formula	case	theory	remark	result
SiCl2I2* dissociation to SiCl2I* + I* over the hexagonal MoSi2(10-11) surface with Si termination	-	harmonic transition-state theory on rev-vdW-DF2	this method missed its lab check on barriers; the surface itself rearranges	log10(k_1/s⁻¹), forward step, T = 200 °C 8.0; log10(k_1/s⁻¹), forward step, T = 300 °C 8.8; log10(k_1/s⁻¹), forward step, T = 400 °C 9.4; log10 of the reverse rate constant in s⁻¹ at 300 °C, per site at unit coverages -3.2; log10 of the reaction probability per gas-surface collision at 300 °C -3.2
CH3C(CH)CH* → CH3CCH* + CH* on Mo(321)	-	harmonic transition-state theory on RPBE//rev-vdW-DF2	-	log10(k_1/s⁻¹), forward step, T = 200 °C 4.7; log10(k_1/s⁻¹), forward step, T = 300 °C 6.1; log10(k_1/s⁻¹), forward step, T = 400 °C 7.2; log10 of the reverse rate constant in s⁻¹ at 300 °C, per site at unit coverages 1.6
the reaction N2* → 2 N* on Ir(211)	-	harmonic transition-state theory on optB88-vdW//rev-vdW-DF2	the same calculation in rev-vdW-DF2 missed its lab check on barriers; a much lower path may exist	log10(k_1/s⁻¹), forward step, T = 200 °C -5.3; log10(k_1/s⁻¹), forward step, T = 300 °C -2.4; log10(k_1/s⁻¹), forward step, T = 400 °C -0.3; log10 of the reverse rate constant in s⁻¹ at 300 °C, per site at unit coverages -3.7; log10 of the reaction probability per gas-surface collision at 300 °C -9.7
the reaction Ru(Me-amd)2(CO)* → Ru(Me-amd)(CO)* + Me-amd* on Ru(0001)	Me-amd: N,N'-dimethylacetamidinate	harmonic transition-state theory on optB88-vdW//rev-vdW-DF2	the same calculation in rev-vdW-DF2 missed its lab check on barriers	log10(k_1/s⁻¹), forward step, T = 200 °C 10.5; log10(k_1/s⁻¹), forward step, T = 300 °C 11.3; log10(k_1/s⁻¹), forward step, T = 400 °C 11.9; log10 of the reverse rate constant in s⁻¹ at 300 °C, per site at unit coverages 5.0
elementary step SiH4* → SiH3* + H* on Cl-covered Rh(111) with 4.0 preadsorbed Cl atoms per nm²	lateral cell area: 1.01 nm²	harmonic transition-state theory on optB88-vdW//rev-vdW-DF2	the same calculation in rev-vdW-DF2 missed its lab check on clean surfaces' barriers; an adsorbed state may be short-lived; it may split as it lands; no saddle was found on the path; further bonds break past the saddle	log10(k_1/s⁻¹), forward step, T = 200 °C 12.2; log10(k_1/s⁻¹), forward step, T = 300 °C 12.4; log10(k_1/s⁻¹), forward step, T = 400 °C 12.6
reaction Ni(CH2CHCH)(Cp)* → Ni(Cp)* + CH2CHCH* on Ni-terminated δ-Ni2Si(100) (axes b < a < c)	-	harmonic transition-state theory on rev-vdW-DF2	this method missed its lab check on barriers	log10(k_1/s⁻¹), forward step, T = 200 °C 9.3; log10(k_1/s⁻¹), forward step, T = 300 °C 10.0; log10(k_1/s⁻¹), forward step, T = 400 °C 10.5; log10 of the reverse rate constant in s⁻¹ at 300 °C, per site at unit coverages 10.3
SiHCl* → SiH* + Cl* on Ni(111)	-	harmonic transition-state theory on rev-vdW-DF2	this method missed its lab check on barriers	log10(k_1/s⁻¹), forward step, T = 200 °C 11.1; log10(k_1/s⁻¹), forward step, T = 300 °C 11.3; log10(k_1/s⁻¹), forward step, T = 400 °C 11.5; log10 of the reverse rate constant in s⁻¹ at 300 °C, per site at unit coverages 7.6
the reaction cyclo[CH(SiH3)CHCHCHCH]* → (Cp)* + SiH3* on Si-terminated C49-TiSi2(021) (axes a < c < b)	-	harmonic transition-state theory on RPBE//rev-vdW-DF2	the barrier may be too low, as DFT didn't follow the whole path	log10(k_1/s⁻¹), forward step, T = 200 °C 3.3; log10(k_1/s⁻¹), forward step, T = 300 °C 5.2; log10(k_1/s⁻¹), forward step, T = 400 °C 6.5; log10 of the reverse rate constant in s⁻¹ at 300 °C, per site at unit coverages 1.1; log10 of the reaction probability per gas-surface collision at 300 °C -14.4
reaction CH3NH2(a) → CH3NH(a) + H(a) on IrSi(011), Si termination, b < a < c axis convention	-	harmonic transition-state theory on r2SCAN+rVV10//rev-vdW-DF2	the same calculation in rev-vdW-DF2 missed its lab check on barriers	log10(k_1/s⁻¹), forward step, T = 200 °C 6.4; log10(k_1/s⁻¹), forward step, T = 300 °C 7.5; log10(k_1/s⁻¹), forward step, T = 400 °C 8.3; log10 of the reverse rate constant in s⁻¹ at 300 °C, per site at unit coverages 5.9; log10 of the reaction probability per gas-surface collision at 300 °C 0.0
Al(N(CH3)2)(C2H5)(ad) dissociation to Al(C2H5)(ad) + N(CH3)2(ad) over Al3Ta(110) (Al termination)	-	harmonic transition-state theory on r2SCAN+rVV10//rev-vdW-DF2	the same calculation in rev-vdW-DF2 missed its lab check on barriers	log10(k_1/s⁻¹), forward step, T = 200 °C 2.7; log10(k_1/s⁻¹), forward step, T = 300 °C 4.6; log10(k_1/s⁻¹), forward step, T = 400 °C 6.0; log10 of the reverse rate constant in s⁻¹ at 300 °C, per site at unit coverages 9.4
Co(CH3N(CH3)CH2CHN(CH3)CH3)* → Co* + CH3N(CH3)CH2CHN(CH3)CH3* on the Si-terminated CoSi2(111) surface	-	harmonic transition-state theory on optB88-vdW//rev-vdW-DF2	the same calculation in rev-vdW-DF2 missed its lab check on barriers	log10(k_1/s⁻¹), forward step, T = 200 °C 5.1; log10(k_1/s⁻¹), forward step, T = 300 °C 6.6; log10(k_1/s⁻¹), forward step, T = 400 °C 7.7; log10 of the reverse rate constant in s⁻¹ at 300 °C, per site at unit coverages 10.2
dissociation of adsorbed C2H2 into adsorbed CHC and H on the Al/Ir-terminated IrAl(110) surface	-	harmonic transition-state theory on rev-vdW-DF2	this method missed its lab check on barriers	log10(k_1/s⁻¹), forward step, T = 200 °C -2.4; log10(k_1/s⁻¹), forward step, T = 300 °C 0.5; log10(k_1/s⁻¹), forward step, T = 400 °C 2.6; log10 of the reverse rate constant in s⁻¹ at 300 °C, per site at unit coverages 3.1; log10 of the reaction probability per gas-surface collision at 300 °C 0.0
cleavage of nitrogen from surface-bound (CH3)3CN, with CH3C(CH3)CH3 and N both staying adsorbed, on tetragonal WSi2(112) terminated by silicon	-	harmonic transition-state theory on r2SCAN+rVV10//rev-vdW-DF2	the same calculation in rev-vdW-DF2 missed its lab check on barriers; the saddle is mainly another motion than the bond's breaking	log10(k_1/s⁻¹), forward step, T = 200 °C -0.4; log10(k_1/s⁻¹), forward step, T = 300 °C 2.3; log10(k_1/s⁻¹), forward step, T = 400 °C 4.1; log10 of the reverse rate constant in s⁻¹ at 300 °C, per site at unit coverages -4.9
H transfer to the surface, AlH2(N(CH3)3)* → AlH(N(CH3)3)* + H*, on Cu(111)	-	harmonic transition-state theory on r2SCAN+rVV10//rev-vdW-DF2	the same calculation in rev-vdW-DF2 missed its lab check on barriers	log10(k_1/s⁻¹), forward step, T = 200 °C 12.6; log10(k_1/s⁻¹), forward step, T = 300 °C 12.7; log10(k_1/s⁻¹), forward step, T = 400 °C 12.8; log10 of the reverse rate constant in s⁻¹ at 300 °C, per site at unit coverages 12.2